Calculated properties

| Compound | Space group | Case | Theory | Result |
|---|---|---|---|---|
| ZnO2 | Pa-3 | +1% biaxial strain in the (110) plane | PBEsol+D3 | E(ε) − E(0) 1.808 meV per atom; direction-averaged in-plane stress σ_ip (positive for tension) 2.982 GPa |
| TaW5 | Cmmm | -2.4% uniaxial strain along [001] | SevenNet-l3i5 (machine-learned potential) | E(ε) − E(0) 6.869 meV per atom; axial stress under uniaxial loading (tensile positive) -5.609 GPa |
| zinc-blende MgTe | - | +2.4% biaxial strain in the (001) plane, other dimensions held | DFT (PBEsol) | E(ε) − E(0) 8.831 meV per atom; direction-averaged in-plane stress σ_ip (positive for tension) 1.685 GPa |
| TaNiGa | F-43m, No. 216 | +2% biaxial strain in the (001) plane | PET-OMat-S (machine-learned potential) | E(ε) − E(0) 11.41 meV per atom; direction-averaged in-plane stress σ_ip (positive for tension) 5.729 GPa |
| Ca2AuBi | Fm-3m, No. 225 | -0.75% biaxial strain in the (001) plane | r2SCAN meta-GGA | E(ε) − E(0) 1.078 meV per atom; direction-averaged in-plane stress σ_ip (positive for tension) -0.854 GPa |
| Mn2PtGe | P4/mmm, No. 123 | -3.6% uniaxial strain along [100] | SevenNet-0 (machine-learned potential) | E(ε) − E(0) 4.063 meV per atom; axial stress under uniaxial loading (tensile positive) -2.328 GPa |
| ordered Ge0.875Si0.125 | Cm, No. 8 | +6.75% shear strain between [100] and [010] | Tersoff (force field) | E(ε) − E(0) 15.44 meV per atom; shear component of the stress tensor 3.225 GPa |
| rock-salt ZnO | - | +1.5% biaxial strain in the (110) plane, other dimensions held | AM05 | E(ε) − E(0) 5.436 meV per atom; direction-averaged in-plane stress σ_ip (positive for tension) 5.659 GPa |